When a neutral missing iron atom (VFe) in trigonal Ba<sub>3</sub>CaFe<sub>2</sub>O<sub>9</sub> (space group P-3m1, No. 164) (30-atom cell) is calculated with DD-PBE0 (remark: doubtful: the moment doesn't fit the electron count, so bands are partly filled on this k-mesh), the total magnetic moment per cell is 1.498 μ_B and the largest local spin magnetic moment μ<sub>spin</sub> is 2.428 μ_B.
We ran r2SCAN+D3(BJ) on a neutral gallium-on-phosphorus antisite (GaP) in monoclinic GaAlPSb (space group P2/m, No. 10) (32-atom cell) (remark: doubtful: the moment doesn't fit the electron count, so bands are partly filled on this k-mesh) and found that its total magnetic moment per cell is 0.503 μ_B and its largest local spin magnetic moment μ<sub>spin</sub> is 0.066 μ_B.